rVV10 predicts that N-site O (O_N) (site 1 of 2) in Al4N3P [Cmc21, orthorhombic] (substitution level 1/18) has a M_tot per cell of 0.997 μB and a largest local spin magnetic moment μ_spin of 0.067 μB. HSE03 gives a neutral P-on-As antisite (site 3 of 5) in In2Al5P2As5 [Cm] (42-atom cell) a calculated largest Eg near the Fermi energy of 1.542 eV and a calculated energy gap between occupied and unoccupied states of 1.542 eV. PBEsol gives Ge2Ta [P3112, trigonal] a lattice parameter a of 4.944 Å and a cell length c of 6.738 Å. MACE-MPA-0+D3(BJ) (machine-learned potential) gives AuInTe2 [I-42m, tetragonal] a mean atomic volume of 33.1 Å^3/atom.